Within r2SCAN with HSE06 band edges, the Cl(S) defect in strontium disulfide in I4/mcm, tetragonal (remark: further charges may be stable) is found to have a number of singly occupied orbitals in the +1 charge state of 0.00, a number of singly occupied orbitals in the 0 charge state of 1 and a number of singly occupied orbitals in the -1 charge state of 0.00.